Simulation summary

At the r2SCAN level, Ag2ZnSnSeS3 (space group Cm) shows a total magnetic moment per atom of 0.00 Bohr magnetons per atom.